DFT results

Compound	Space group	Functional	a [Å]	Cell parameter along the c axis [Å]	experiment
CrRh2Sn	I4/mmm	r2SCAN	4.111	7.166	a = 4.093, c = 7.291 Å (tetragonally distorted Heusler)
Hf4ZrS8Te2	P3m1	r²SCAN+D3(BJ)	3.691	30.48	-